compound, space group, system, theory, remark, result, measured
Ce2AlN3, "C2/c, No. 15", -, r2SCAN meta-GGA, the magnetic order is undecided, total magnetic moment per atom 0.33 Bohr magnetons per atom, -
TlAuS2, P4/mbm, -, r2SCAN meta-GGA, -, mass per unit volume 7.67 g/cm3; energy relative to competing phases 12 meV per atom; cohesive energy per atom 3.10 eV atom⁻¹, -
ordered KSn0.5Ge0.25Si0.25, "I-4, No. 82", -, r2SCAN meta-GGA, -, total magnetic moment per atom 0.00 Bohr magnetons per atom, -
corundum-type In2O3, R-3c, -, r2SCAN+rVV10, -, mass per unit volume 7.29 g/cm3; energy relative to competing phases 16 meV per atom; cohesive energy per atom 4.66 eV atom⁻¹, "density = 7.31 g/cm³ (rhombohedral); In2O3 (cubic, Ia-3): cohesive energy = 4.4626 eV per atom (0 K)"
BaLaPd2B2N2, "P4/nmm, No. 129", -, r2SCAN meta-GGA, -, mass per unit volume 7.22 g/cm3; energy relative to competing phases 99 meV per atom; cohesive energy per atom 5.50 eV atom⁻¹; N(EF) 0.33 per eV per atom, -
tin telluride, "Pnma, No. 62", -, "the study of doping limits (r2SCAN+rVV10, against HSE06's band edges)", -, EC − EF at the n-type doping limit -0.19 eV; p-type doping limit relative to the valence band maximum -0.46 eV, -
alpha-MoO3·H2O, -, -, r2SCAN meta-GGA, -, formation energy per atom -1.61 eV atom⁻¹, formation enthalpy = -1046 kJ/mol for H2MoO4 (white form)
ordered Cs0.75Rb0.25Sc3Hf2N6, "P-3m1, No. 164", -, r2SCAN meta-GGA, -, formation energy per atom -1.83 eV atom⁻¹, -
UFe2SiC, "Cmcm, No. 63", -, HSE06 hybrid DFT, -, calculated energy gap 0.00 eV, -
ordered Na0.5Li0.5ScTe2 (0001), "R-3m, No. 166", -, r2SCAN+rVV10, -, surface energy γ 0.38 J/m^2, -
Ti7C6 (2-15), "P-1, No. 2", -, r2SCAN meta-GGA, -, surface energy γ 1.99 J/m^2, -
LaSmYMgO5Cl, P21/c, -, r2SCAN meta-GGA, -, modulus of elasticity in shear 51 GPa; Young modulus 129 GPa, -
Pt2Ga2Al, "P-3m1, No. 164", -, r2SCAN meta-GGA, -, bulk modulus K 162 GPa, -
AlMoS3, "R-3, No. 148", -, r2SCAN meta-GGA, -, formation energy per atom -0.73 eV atom⁻¹, -
RbKVSeO5F, "P2_1/c, No. 14", -, r2SCAN meta-GGA, -, formation energy per atom -2.06 eV atom⁻¹, -
Mg2Cu3Ga (02-21), "R-3m, No. 166", -, r2SCAN meta-GGA, -, surface energy γ 1.39 J/m^2, -
NiMnO3, "R3c, No. 161", -, HSE06 hybrid DFT, -, total magnetic moment per atom 0.20 Bohr magnetons per atom, NiMnO3 (R-3): saturation moment per atom = 0.152 μB (0 K)
Ti5Au4, "P4/nmm, No. 129", -, r2SCAN meta-GGA, -, volume 16.9 Å3/atom, -
YNi2Zn3, P6/mmm, "(21-30) surface, no spin", DFT (PBEsol), -, surface energy γ 1.60 J/m^2, -
cadmium silicon phosphide, "Pca2_1, No. 29", -, HSE06 hybrid DFT, -, calculated energy gap 2.22 eV, CdSiP2 (I-42d): band gap = 2.25 eV
TaNbPb, "P4/nmm, No. 129", -, r2SCAN meta-GGA, -, total magnetic moment per atom 0.00 Bohr magnetons per atom, -
KBe6I13, "R-3, No. 148", -, HSE06 hybrid DFT, -, calculated minimum direct band gap 3.59 eV, -
ScTi8O6, P2/m, (001) surface, r2SCAN meta-GGA, -, WF 2.66 eV, -
Si7C3O2N4, "Cmc2_1, No. 36", -, r2SCAN meta-GGA, -, formation energy per atom -1.15 eV atom⁻¹, -